LiNbRhIn in F$\bar{4}$3m, cubic | MACE-MPA-0 (machine-learned potential) | enthalpy of formation: -0.36 eV per atom
AgGe$_{2}$P$_{3}$ in Cc, monoclinic | optPBE-vdW | enthalpy of formation: 0.02 eV per atom
MgHgS$_{2}$ in P3m1, trigonal | PBEsol+D3(BJ) | enthalpy of formation: -0.88 eV per atom
Rb4BeAsP in Cm | MS1 (remark: doubtful: it includes the strain energy of another functional's geometry) | enthalpy of formation: -0.44 eV per atom
NbTa3C2 in C2/m | SCAN (remark: doubtful: it includes the strain energy of another functional's geometry) | enthalpy of formation: -0.62 eV per atom
TaRhPtZn in I-4m2 | SCAN (remark: doubtful: it includes the strain energy of another functional's geometry) | enthalpy of formation: -0.72 eV per atom
YInTi2O7 in Imma | r2SCAN+rVV10 | enthalpy of formation: -3.17 eV per atom
Mg$_{2}$Ir$_{2}$Ga$_{3}$ in C2/m, monoclinic | DFT-PBEsol | enthalpy of formation: -0.45 eV per atom
Ag$_{3}$TeS$_{3}$F in R3m, rhombohedral | DFT-PBEsol | enthalpy of formation: -0.26 eV per atom
In$_{2}$NAs in P3m1, trigonal | SevenNet-l3i5 (machine-learned potential) | enthalpy of formation: 0.23 eV per atom
BaCdPF in P4/nmm, tetragonal | SevenNet-0 (machine-learned potential) | enthalpy of formation: -1.82 eV per atom
NaAgMnH6 in F-43m | RPA@r2SCAN (remark: doubtful: it includes the strain energy of another functional's geometry) | enthalpy of formation: 0.17 eV per atom
ZrMn6GaGe5 in P-6m2 | DFT-HSE06 (remark: doubtful) | enthalpy of formation: -0.15 eV per atom
HgSnZn$_{2}$Te$_{4}$ in C2/m, monoclinic | PET-OMAD-S (machine-learned potential) | enthalpy of formation: -0.18 eV per atom
ZrMo2S8 in P-3m1 | DFT-r2SCAN (remark: doubtful: it includes the strain energy of another functional's geometry) | enthalpy of formation: -0.62 eV per atom
TaPt$_{2}$Ni in I$\bar{4}$m2, tetragonal | r2SCAN-L | enthalpy of formation: -0.57 eV per atom
LiBiOSe in P4/nmm, tetragonal | SevenNet-l3i5 (machine-learned potential) | enthalpy of formation: -1.07 eV per atom
BaPbSn$_{2}$O$_{6}$ in R32, rhombohedral | DFT-HSE06 | enthalpy of formation: -1.85 eV per atom
KScTe$_{4}$ in P4/nbm, tetragonal | DFT-r2SCAN | enthalpy of formation: -0.96 eV per atom
Sc2Au2Zn3 in C2/m | r2SCAN-L (remark: doubtful: it includes the strain energy of another functional's geometry) | enthalpy of formation: -0.49 eV per atom
CaRuSi3 in Cmmm | DFT-PBEsol | enthalpy of formation: -0.47 eV per atom
Ba$_{2}$LiAg$_{3}$Sn$_{4}$ in P$\bar{4}$m2, tetragonal | DFT-r2SCAN | enthalpy of formation: -0.44 eV per atom
Ti$_{2}$TaNbCo$_{12}$ in P4/mmm, tetragonal | DFT-r2SCAN | enthalpy of formation: -0.07 eV per atom
Fe$_{3}$CuN in Pm$\bar{3}$m, cubic | DFT-r2SCAN | enthalpy of formation: 0.00 eV per atom
LiSb$_{3}$O$_{8}$ in C2/m, monoclinic | DFT-r2SCAN | enthalpy of formation: -1.44 eV per atom
NaCuC2 in P4/mmm | DFT (LDA) (remark: doubtful: it includes the strain energy of another functional's geometry) | enthalpy of formation: 0.49 eV per atom
CClN in P4/nmm, tetragonal | r2SCAN+rVV10 | enthalpy of formation: 0.29 eV per atom
Cd2Hg2SeTe3 in Fmm2 | DFT (LDA) (remark: doubtful: it includes the strain energy of another functional's geometry) | enthalpy of formation: -0.27 eV per atom
Sn2Mg3S4Se in R3m | WC (remark: doubtful: it includes the strain energy of another functional's geometry) | enthalpy of formation: -0.90 eV per atom
MgGeO$_{3}$ (magnesium metagermanate) in R3, rhombohedral, R3 ordered phase, 88% dissimilar pairs | DFT-HSE06 | enthalpy of formation: -2.18 eV per atom; vs measured: MgGeO3 (phase not stated): formation enthalpy = -1208.3 kJ/mol (298 K)
Zr$_{3}$Ti$_{3}$CN$_{2}$ in P31m, trigonal | r2SCAN+D3(BJ)-ATM | enthalpy of formation: -1.14 eV per atom
VRuFePt in Pmmm | AM05 (remark: doubtful: it includes the strain energy of another functional's geometry) | enthalpy of formation: -0.25 eV per atom